Simulation summary

| formula | space group | system | functional | remark | magnetic moment [μB per atom] |
|---|---|---|---|---|---|
| CuV2O6 | P-1 | - | MVS | - | 0.11 |
| intermetallic MnNi₅ | Cmmm, no. 65 | - | PBEsol+SOC | - | 0.98 |
| Cs4RuO4 | C2/m | (010) surface, 13.2 Å film | BEEF-vdW | - | 0.22 |
| (100)-oriented intermetallic LaFeSn₃ surface | I4mm, no. 107 | 7.0 Å film | hybrid DFT (HSE06) | - | 0.52 |
| NpAsS | P4/nmm, no. 129 | - | DFT (LDA) | - | 1.17 |
| gadolinium vanadate | - | (100) thin film, about 7 Å thick, with S for the outermost O | hybrid DFT (HSE06) | - | 1.17 |
| intermetallic RhNi₄ | I4/m, no. 87 | - | r2SCAN+rVV10 | - | 0.79 |
| W2CoNi | C2/m | (010) surface, 5.5 Å film | hybrid DFT (HSE06) | - | 0.52 |
| (110)-oriented intermetallic VMnRuZn surface | F4̄3m, no. 216 | 6.2 Å film | DFT (r2SCAN) | doubtful | 0.55 |
| potassium samarium palladium oxide (KSmPdO₃) | C2/m, no. 12 | (100) face, 6.3 Å film | PBEsol+U+D3(BJ)-ATM | - | 0.83 |
| Tl2MnSnTe4 | I-42m | - | HISS | not the ground state | 0.62 |
| intermetallic U₂Ir₂Ga | P4/mbm, no. 127 | - | DFT (PBEsol) | - | 0.13 |
| (0001)-oriented intermetallic FeCu₂Al₄ surface | R3̄m, no. 166 | 13.2 Å film | WC | - | 0.10 |
| rubidium manganese chromium sulfide (RbMn₃Cr₂S₈) | C2/m, no. 12 | - | hybrid DFT (HSE06) | doubtful: the run may have ended in a false, metastable or unconverged electronic or spin state | 1.00 |
| UAu2 | P6/mmm | (10-10) surface, 8.3 Å film | GAM | not the ground state | 1.27 |
| magnesium nickel oxide (MgNiO₂) | P6̄m2, no. 187 | - | DFT (r2SCAN) | - | 0.50 |